Computed values

At the DFT (r2SCAN) level, tetragonal Ag2MgZnAs2 (space group P-4m2) shows a volume of 20 Å³/atom.